Simulation summary

We ran HSE06 on La3CoSn (Pm-3m) (-0.8% biaxial strain in the (111) plane) and found that its DOS within ~0.2 eV of EF is 0.587 states/eV per atom, its elastic strain energy is 1.348 meV atom⁻¹ and its direction-averaged in-plane stress σip (positive for tension) is -0.926 GPa.

When Mo5Sn (Cmmm) (on the lattice of Ta5Sn) is calculated with HISS, the DOS within ~0.2 eV of EF is 0.702 states/eV per atom.

We ran BEEF-vdW on hexagonal LaPt₃Zn₂ (P6/mmm) and found that its DOS within ~0.2 eV of EF is 0.420 states/eV per atom.

When MgTiPtCu (F-43m) (on the lattice of MgTiPtPd) is calculated with r2SCAN+SOC, the DOS within ~0.2 eV of EF is 0.750 states/eV per atom and the mean carrier speed at the Fermi energy is 3.168 10⁵ m/s.

When rhombohedral germanium diselenide (R3̄m) is calculated with LDA, the DOS within ~0.2 eV of EF is 0.563 states/eV per atom and the mean carrier speed at the Fermi energy is 4.220 10⁵ m/s.

We ran SG4 on hexagonal YMoC₂ (P6₃/mmc) (on the lattice of ScMoC2) and found that its DOS within ~0.2 eV of EF is 0.395 states/eV per atom.

We ran LDA on rhombohedral Cu₃Te₂ (R32) and found that its DOS within ~0.2 eV of EF is 0.590 states/eV per atom.

When rhombohedral GaInSSe (R3m) (on the lattice of ScInSSe) is calculated with optB88-vdW, the DOS within ~0.2 eV of EF is 0.073 states/eV per atom.